DFT results

formula & system & functional & remark & energy of the initial state relative to the neutral passivated site alone and NH3 in the gas [eV] & energy of the transition state relative to the neutral passivated site alone and NH3 in the gas [eV] \\
\hline
interface model 2 of SiO2 on Si(001) & Si dangling bond (backed by three Si, a centre of the Pb family) near the interface, 1.2 Å into the Si from interface 2, total charge 0, reaction: Si-H + NH3 → Si-NH2 + H2 & RPBE & one path at one site in one model; the bonds that change differ from those named; not checked against measurements & 0.74 & 2.57 \\